First-principles data

## Ba2RuTaO6 (space group Fm-3m)
SevenNet-0 (machine-learned potential) results
atomic volume: 14 Å³/atom

## GeSc$_2$Se$_2$Te$_2$ (space group #44)
r²SCAN results
atomic volume: 27 Å³/atom